First-principles data

4H-SiC(0001):H (1 ML H on the top Si layer) after substitution of 3.1 H nm⁻² by I, 0.98 nm² cell by r2SCAN+rVV10 (remark: from a provisional projection; on the hexagonally stacked one of this polytype's two terraces) → mean ICOHP of the intact back bonds to C before the modification (surface Si bonded to 1 I of the added atoms) -7.02 eV, mean ICOHP of the intact back bonds to C after the modification (surface Si bonded to 1 I of the added atoms) -7.11 eV